DFT results

LaAuO (space group P4/nmm) by PBEsol (remark: doubtful: the gap is so narrow that the bands may be crossed or inverted) => computed E_gap 0.1 eV
Y5CuIn4 (space group P4/mmm), (110) surface, 9.9 Å film by vdW-DF2 => density of states within about 0.2 eV of the Fermi energy 0.841 states/eV per atom
Sc3Ga2N5 (space group Immm), (010) surface, 8.9 Å film by MS-PBEl (remark: doubtful: it includes the strain energy of another functional's geometry) => specific surface energy 0.9 J/m²
platinum diselenide (space group #166) by HSE06 => computed smallest valence-to-conduction band gap at the same k-point 1.096 eV